Simulation summary

Calculations on Al at the Σ3 (112)[1-10] symmetric tilt grain boundary (coherent twin) in bcc W (substituting for W, 2.71 solute atoms per nm²) with PBEsol+SOC + Landauer transport (remark: the same calculation in r2SCAN missed its lab check on pure metals' clean boundaries; may not be converged) yield a specific resistance added to the clean boundary's of 0.4 fΩ m², a specific resistance of 1.59 fΩ m², a mean electron reflection probability of 55.4 % and a Landauer conductance per area of 0.3484 ×10¹⁵ S/m².
With PBEsol + Landauer transport, we obtain for Ru solute at the Σ9 (221)[11̄0] STGB in fcc Ir (occupying Ir lattice sites, 4.51 solutes per nm²) (remark: the same calculation in r2SCAN missed its lab check on pure metals' clean boundaries; may not be converged) a specific resistance added to the clean boundary's of 0.047 fΩ m², a specific resistance of 0.657 fΩ m², a mean electron reflection probability of 56.5 % and a Landauer conductance per area of 0.8597 ×10¹⁵ S/m².